First-principles data

| crystal | method | remark | Ea,app along the proposed path (gas-phase reactant as reference) [eV] |
|---|---|---|---|
| the reaction ZnI2* → ZnI* + I* on Mo(110) | optB88-vdW//rev-vdW-DF2 | the same calculation in rev-vdW-DF2 missed its lab check; the barrier may be far too high, as the path may not begin at the reactant's lowest pose; the path may not begin at the reactant's pose; no saddle, as the path falls straight to the products | -2.97 |